First-principles data

With r2SCAN meta-GGA, we obtain for ScW2C3 in P63/mmc a net moment of 0.00 μB/atom.

Calculations on P₂O₅ in P321 (temperature: 300, grain: 20) with r2SCAN meta-GGA yield a lattice thermal conductivity along c at 300 K by the Boltzmann equation in r2SCAN of 14.28 W/(m K).

With r2SCAN+rVV10, we obtain for ordered In₀.₂Al₀.₈Sb in I-4 a bulk modulus of 55 GPa.

With r2SCAN meta-GGA, we obtain for Nb₂S in P4/nmm a root-mean-square Fermi velocity of 3.81 10⁵ m/s, a plasma frequency along a of 4.16 eV, a plasma frequency along b of 4.16 eV and a plasma frequency along c of 2.33 eV.

Calculations on RhPO₄(011) surface in Cmcm with r2SCAN meta-GGA yield a surface energy of 1.38 J/m2.

With AMSET (on r2SCAN's bands), we obtain for ScSbO4 in P2/c (wavelength: 193, thickness: 2000, diameter: 80, bias: 5, gap: HSE06, bands: semilocal) a mobility of electrons in the photodiode of 84.9 cm²/(V s) and a mobility of holes in the photodiode of 7.6 cm²/(V s).

With r2SCAN, from the optical spectrum, we obtain for CsCl-type MoTa (wavelength: 633, thickness: 10) a plasma energy of the free electrons of 8.05 eV.

With revTPSS, we obtain for Pb₂Tm₂Ca₄CO in P4/mmm (remark: 4f levels left out) a theoretical band gap of 0.00 eV.